First-principles data

formula; space group; theory; mean Bader charge on scandium atoms [e]; mean Bader charge on vanadium atoms [e]; mean Bader charge on oxygen atoms [e]
O9ScV3; C2/c, monoclinic; DFT (r2SCAN); 2.19; 2.31; -1.01